{"formula": "a-InGaZnO4", "case": "O atom (neighbours Ga at 1.90 Å (which has 5 O), Ga at 1.91 Å (5 O), In at 2.16 Å (6 O), In at 2.26 Å (6 O)), sample 8, generated by quenching, no defect introduced, smeared by 1 eV, energy axis anchored to the peak position measured for ZnO", "xc": "LAK with a full core hole on r²SCAN geometries", "remark": "not checked against measurements; a learned potential made the glass", "cross section at the 1st of 2 maxima in the O K-edge NEXAFS spectrum [Mb]": 1.06, "O K-edge absorption cross section at the 2nd of 2 peaks [Mb]": 0.94}
{"formula": "indium gallium oxide (amorphous, 1 In per 1 Ga)", "case": "O atom (neighbours Ga at 1.83 Å (which has 5 O), In at 2.05 Å (5 O), In at 2.12 Å (5 O)), sample 4, generated by quenching, no defect introduced, smeared by 1 eV, energy axis anchored to the peak position measured for ZnO", "xc": "r²SCAN with half a core hole", "remark": "not checked against measurements; a learned potential made the glass", "X-ray absorption cross section at the single peak of the oxygen K edge [Mb]": 1.50}